DD-r2SCANH gives H3BOF4 (P-1) (at 6 GPa) a calculated minimum direct band gap of 15.12 eV.

r2SCAN gives trigonal MnScAgCl6 (P312, #149) an average volume per atom of 23.7 Å^3/atom.

r2SCAN+D3(BJ)-ATM+SOC predicts that rhombohedral Ga3In2N3As2 (R3m, #160) has an average volume per atom of 17.1 Å^3/atom.

MACE-MPA-0 (machine-learned potential) predicts that monoclinic Cd2Si2PSbAs2 (C2, #5) has an average volume per atom of 25.3 Å^3/atom.

HSE12s+SOC predicts that tetragonal MoTi5Si2 (P-4m2, #115) has a calculated band gap of 0.00 eV.

r2SCAN gives monoclinic Ta2AlScO8 (P2/m, #10) a lattice constant a of 4.635 Å, a cell length b of 3.061 Å, a unit cell dimension c of 9.366 Å, a mass per unit volume of 7.022 g cm⁻³, an average nearest-neighbor distance ⟨dNN⟩ of 1.962 Å and a β angle of the conventional unit cell of 91.12 °.

PBEsol gives 3C-silver ((110)-plane biaxial strain: +1.5%, cell clamped out of plane) an electron-phonon mass enhancement parameter λ of 0.138 and an average distance an electron travels between collisions at room temperature of 47.49 nm. Experimentally, unstrained Ag (Fm-3m) has an electron–phonon coupling constant of 0.13 (recommended thermodynamic lambda).

HSEsol predicts that cubic Ni6Y2B (Fm-3m, #225) has an average DOS within approximately ±0.2 eV of the Fermi level of 0.660 states/eV per atom.

HSE06 predicts that orthorhombic TiW3C4 (Pmm2, #25) (remark: doubtful: it includes the strain energy of another functional's geometry) has an E_f of -0.17 eV/atom.

r2SCAN gives tetragonal Ga4Cu3Ti (P4/mmm, #123) a mass per unit volume of 7.735 g cm⁻³, an average nearest-neighbor distance ⟨dNN⟩ of 2.657 Å, a lattice constant a of 3.890 Å, a unit cell dimension c of 7.340 Å and an average Ga-site bond length (12 nearest neighbors) of 2.700 Å.

DD-r2SCANH predicts that trigonal Mg2SrP2O8 (P-3, #147) has a calculated minimum direct band gap of 9.190 eV.

r2SCAN+rVV10 predicts that trigonal PbHf2Ca3O9 (P-3m1, #164) has an effective mass of electrons of 0.47 m₀.

r2SCAN predicts that orthorhombic AlGa3P3As (Amm2, #38) has a lattice constant a of 3.897 Å, a cell length b of 7.795 Å, a unit cell dimension c of 11.02 Å, a mass per unit volume of 4.009 g cm⁻³ and an average nearest-neighbor distance ⟨dNN⟩ of 2.374 Å.

r2SCAN+D3(BJ) gives triclinic AuSH (P-1, #2) an average volume per atom of 19.0 Å^3/atom.

PBEsol predicts that monoclinic Au2CaP (Cm, #8) has a frequency of the lowest Γ-point optical mode (negative values denote imaginary frequencies) of 47.12 cm-1.

PBEsol gives tetragonal Cu2AgSbTe4 (I-42m, #121) (cell parameters taken from AgCu2AsTe4) an average DOS within approximately ±0.2 eV of the Fermi level of 0.214 states/eV per atom.

r2SCAN predicts that monoclinic Au2Y2S3O (Pm, #6) (remark: doubtful: it relaxed to a cell whose proportions differ from the given one's by over 8%) has a bulk elastic modulus of 41 GPa.

r2SCAN predicts that tetragonal VZnAgO4 (I-4, #82) (biaxially strained by +1.6% in the (100) plane) (remark: without LO-TO splitting) has a highest optical phonon frequency at Γ of 848 cm-1.

WC predicts that tetragonal Ga2InGe (P4/mmm, #123) has an average volume per atom of 20.0 Å^3/atom.

MS0 gives monoclinic Fe2TlNaS4 (Cm, #8) (remark: not the ground state; doubtful: the cell and its end members may not have kept one structure) an alloy formation enthalpy from the C2/m parent compounds TlFeS2 and NaFeS2 of 38.23 meV atom⁻¹.

PET-OMat-S (machine-learned potential) gives tetragonal PdPtFeNb (I-4m2, #119) (cell parameters taken from VFePtPd) a frequency of the lowest Γ-point optical mode (negative values denote imaginary frequencies) of 143.3 cm-1.

r2SCAN+rVV10 predicts that rhombohedral Pb5S4Se (R-3m, #166) has an average volume per atom of 26.7 Å^3/atom.

r2SCAN gives D022 Pd3V (biaxially strained by -1% in the (001) plane) a lattice constant a of 3.817 Å, a unit cell dimension c of 7.872 Å, a mass per unit volume of 10.72 g cm⁻³, an average nearest-neighbor distance ⟨dNN⟩ of 2.699 Å, a minimum first-shell coordination distance d_min of V of 2.699 Å and a longest center-to-vertex distance in the V coordination polyhedron of 2.741 Å. Measurements on unstrained Pd3V (D022, I4/mmm) find a = 3.847, c = 7.753 Å.

mTASK predicts that V4Cr (R-3m) (+2.25% shear strain between [11-20] and [0001]) has a calculated band gap of 0.00 eV.

rVV10 gives rhombohedral WCu2Br6 (R-3, #148) (remark: doubtful) a unit cell dimension c of 18.45 Å and an average W-site bond length (6 nearest neighbors) of 2.582 Å.

HLE17 gives trigonal Zr2HfGeC4 (P3m1, #156) a mh* (harmonic average over directions) of 1.269 m₀.

PBEsol gives cubic Cu3V (Pm-3m, #221) an average DOS within approximately ±0.2 eV of the Fermi level of 0.679 states/eV per atom, a mean Fermi speed of 3.467 10⁵ m/s, a spin polarisation of the electronic states near the Fermi level of -13.38 %, a GH of 51.09 GPa, an aggregate Young's modulus Y (VRH) of 138.1 GPa and an elastic tensor component C11 of 190.0 GPa.

PET-OMat-S (machine-learned potential) gives InGa2N3 (Imm2) an average lattice thermal conductivity at room temperature of 70.88 W/m-K and a directionally averaged lattice thermal conductivity at room temperature without isotope scattering of 78.68 W/m-K.

PET-MAD-S 1.6 (machine-learned potential) gives tetragonal GaCdBaGe2 (I-4m2, #119) (remark: doubtful: it relaxed to a cell whose proportions differ from the given one's by over 8%) a bulk elastic modulus of 49 GPa.

PBEsol predicts that hexagonal Li10N3Br (P-6m2, #187) (biaxially strained by +2% in the (0001) plane) has a strain-induced change in total energy of 3.073 meV atom⁻¹ and an average in-plane stress (σxx + σyy)/2 (tensile > 0) of 2.223 GPa.

PET-MAD-S 1.6 (machine-learned potential) gives Ta2ZrTiN4 (Cmmm) a bulk elastic modulus of 253 GPa.

r2SCAN gives tetragonal WVTi2N2 (P4mm, #99) an average volume per atom of 12.1 Å^3/atom.